Computed values

We ran harmonic transition-state theory on RPBE//rev-vdW-DF2 on the reaction H2* → 2 H* on Al-terminated γ-TiAl(110) (remark: a lower path, on which other bonds change too, may exist) and found that its log10 of the forward rate coefficient in s⁻¹ at 200 °C is -0.2, its log10 of the forward rate coefficient in s⁻¹ at 300 °C is 1.5, its log10 of the forward rate coefficient in s⁻¹ at 400 °C is 2.7, its log10(k$_{rev}$/s⁻¹) at 300 °C, per site at unit coverages is -2.2 and its log10 of the reaction probability per incident gas molecule at 300 °C is -10.6. We ran DFT (r2SCAN) on Y-doped wurtzite Al$_{0.67}$Sc$_{0.33}$N with Y on 4.17% of cation sites (stress-free, Al$_{30}$Sc$_{16}$Y$_2$N$_{48}$ SQS supercell, one configuration, monodomain) (remark: the same calculation in r2SCAN+rVV10 missed its lab check) and found that its piezoelectric charge constant d33 is 23.8 pm/V, its piezoelectric charge constant d31 is -8.6 pm/V, its piezoelectric charge constant d15 is -2.3 pm/V and its d33,f (clamped film, along c) is 12.57 pm/V.